DFT results

1. K2NiF4-type potassium tetrafluorozincate, O at the F position (6-fold site), 1 in 20: HSE06 substitution energy 3.85 eV
2. zinc blende SiSn: r2SCAN lattice constant a 6.015 Å
3. Mg2STe in No. 160, neutral vacancy on the Mg sublattice (next to 3 S and 1 Te), 64-atom cell, from the pure elements: PBEsol formation energy 4.06 eV
4. Ag2CuAl2 in R-3m, (10-11) surface, 4.9 Å film: HISS (remark: doubtful: it includes the strain energy of another functional's geometry) surface energy 1.03 J/m2